First-principles data

Crystal  Space group  Theory  Result
Cs2UW3O12 (cesium uranium tungsten oxide)  P2/m, monoclinic  hybrid DFT (HSE06)  maximum absolute local magnetic moment on U (atomic-sphere integration) 1.11 μB; maximum absolute local magnetic moment on W (atomic-sphere integration) 0.43 μB
Li3Ag3CuF8  C2/m  hybrid DFT (HSE06)  maximum absolute local magnetic moment on Cu (atomic-sphere integration) 0.82 μB
Bi4CoFe3O12  P1  hybrid DFT (HSE06)  maximum absolute local magnetic moment on Fe (atomic-sphere integration) 3.94 μB; maximum absolute local magnetic moment on Co (atomic-sphere integration) 2.97 μB; maximum absolute local magnetic moment on O (atomic-sphere integration) 0.16 μB
Rb3CeAc2O6 (rubidium cerium actinium oxide)  C2/m, monoclinic  hybrid DFT (HSE06)  maximum absolute local magnetic moment on Ce (atomic-sphere integration) 0.94 μB
RbMnCl3·2H2O  P-1  hybrid DFT (HSE06)  maximum absolute local magnetic moment on Mn (atomic-sphere integration) 4.26 μB
CuPd3O6 (copper palladium oxide)  Cmmm, orthorhombic  hybrid DFT (HSE06)  maximum absolute local magnetic moment on Cu (atomic-sphere integration) 0.77 μB
Tl3VCl7  Cm  hybrid DFT (HSE06)  maximum absolute local magnetic moment on V (atomic-sphere integration) 0.99 μB
TlCoCl4 (thallium cobalt chloride)  P-1, triclinic  hybrid DFT (HSE06)  maximum absolute local magnetic moment on Co (atomic-sphere integration) 2.92 μB; maximum absolute local magnetic moment on Cl (atomic-sphere integration) 0.17 μB
K3Ta2MoO9 (potassium tantalum molybdenum oxide)  C2/m, monoclinic  hybrid DFT (HSE06)  maximum absolute local magnetic moment on Mo (atomic-sphere integration) 0.47 μB
Na6HgF12 (sodium mercury fluoride)  R-3, rhombohedral  hybrid DFT (HSE06)  maximum absolute local magnetic moment on Hg (atomic-sphere integration) 0.59 μB; maximum absolute local magnetic moment on F (atomic-sphere integration) 0.34 μB
C18H24CuN6O6  P-1, triclinic  hybrid DFT (HSE06)  maximum absolute local magnetic moment on Cu (atomic-sphere integration) 0.68 μB
Br1 Fe1 I2  Imm2, orthorhombic  hybrid DFT (HSE06)  maximum absolute local magnetic moment on Fe (atomic-sphere integration) 3.84 μB; maximum absolute local magnetic moment on I (atomic-sphere integration) 0.20 μB; maximum absolute local magnetic moment on Br (atomic-sphere integration) 0.18 μB